Simulation summary

baddeleyite-type hafnium oxide, niobium replacing hafnium next to zirconium replacing hafnium, charge +1, atom: Nb with 7 O at 1.92 to 2.25 Å, part of the defect by r2SCAN => net Bader charge on Nb in the ground state 2.83 e